Calculated properties

Compound & Theory & Remark & Result \\
\hline
a-Zr₀.₄₁Hf₀.₃₇Ge₀.₂₂O₂ & r²SCAN+rVV10 & a learned potential made the glass; this method failed its lab check; its conductivities tend to be low & 600 K thermal conductivity by the Allen-Feldman (AF) method 0.999 W m-1 K-1 \\
a-Si₀.₇₄N₀.₁₇O₀.₀₉ (density 2.383 g/cm³) & r²SCAN+rVV10 & a learned potential made the glass; this method failed its lab check; its conductivities tend to be low & 100 K thermal conductivity by the Allen-Feldman (AF) method 0.414 W m-1 K-1; 150 K thermal conductivity by the Allen-Feldman (AF) method 0.567 W m-1 K-1; 200 K thermal conductivity by the Allen-Feldman (AF) method 0.659 W m-1 K-1; 250 K thermal conductivity by the Allen-Feldman (AF) method 0.715 W m-1 K-1; 400 K thermal conductivity by the Allen-Feldman (AF) method 0.792 W m-1 K-1; 500 K thermal conductivity by the Allen-Feldman (AF) method 0.813 W m-1 K-1 \\
a-Sb₀.₃₇S₀.₆₃ & r²SCAN+rVV10 & a learned potential made the glass; this method failed its lab check; its conductivities tend to be low & 100 K thermal conductivity by the Allen-Feldman (AF) method 0.162 W m-1 K-1; 150 K thermal conductivity by the Allen-Feldman (AF) method 0.185 W m-1 K-1; 200 K thermal conductivity by the Allen-Feldman (AF) method 0.198 W m-1 K-1; 250 K thermal conductivity by the Allen-Feldman (AF) method 0.204 W m-1 K-1; 400 K thermal conductivity by the Allen-Feldman (AF) method 0.213 W m-1 K-1; 500 K thermal conductivity by the Allen-Feldman (AF) method 0.215 W m-1 K-1 \\
amorphous Y49Zr30Hf21 oxide & r²SCAN+rVV10 & a learned potential made the glass; this method failed its lab check; its conductivities tend to be low & 100 K thermal conductivity by the Allen-Feldman (AF) method 0.465 W m-1 K-1; 150 K thermal conductivity by the Allen-Feldman (AF) method 0.643 W m-1 K-1; 200 K thermal conductivity by the Allen-Feldman (AF) method 0.767 W m-1 K-1; 250 K thermal conductivity by the Allen-Feldman (AF) method 0.851 W m-1 K-1; 400 K thermal conductivity by the Allen-Feldman (AF) method 0.980 W m-1 K-1; 500 K thermal conductivity by the Allen-Feldman (AF) method 1.02 W m-1 K-1 \\
a-In₀.₅₆Sn₀.₂Mg₀.₁₉Si₀.₀₅O₁.₅₃ & r²SCAN+rVV10 & a learned potential made the glass; this method failed its lab check; its conductivities tend to be low & 600 K thermal conductivity by the Allen-Feldman (AF) method 0.878 W m-1 K-1 \\
a-Ti₀.₅₄Bi₀.₄₆O₁.₇₇ & r²SCAN+rVV10 & a learned potential made the glass; this method failed its lab check; its conductivities tend to be low & 100 K thermal conductivity by the Allen-Feldman (AF) method 0.343 W m-1 K-1; 150 K thermal conductivity by the Allen-Feldman (AF) method 0.491 W m-1 K-1; 200 K thermal conductivity by the Allen-Feldman (AF) method 0.601 W m-1 K-1; 250 K thermal conductivity by the Allen-Feldman (AF) method 0.680 W m-1 K-1; 400 K thermal conductivity by the Allen-Feldman (AF) method 0.806 W m-1 K-1; 500 K thermal conductivity by the Allen-Feldman (AF) method 0.845 W m-1 K-1 \\
amorphous Ge36Se36Te28 & r²SCAN+rVV10 & a learned potential made the glass; this method failed its lab check; its conductivities tend to be low & 600 K thermal conductivity by the Allen-Feldman (AF) method 0.143 W m-1 K-1 \\
a-Ge₀.₃₄Sb₀.₁₃Te₀.₂₃S₀.₃ & r²SCAN+rVV10 & a learned potential made the glass; this method failed its lab check; its conductivities tend to be low & 100 K thermal conductivity by the Allen-Feldman (AF) method 0.159 W m-1 K-1; 150 K thermal conductivity by the Allen-Feldman (AF) method 0.170 W m-1 K-1; 200 K thermal conductivity by the Allen-Feldman (AF) method 0.175 W m-1 K-1; 250 K thermal conductivity by the Allen-Feldman (AF) method 0.177 W m-1 K-1; 400 K thermal conductivity by the Allen-Feldman (AF) method 0.180 W m-1 K-1; 500 K thermal conductivity by the Allen-Feldman (AF) method 0.181 W m-1 K-1 \\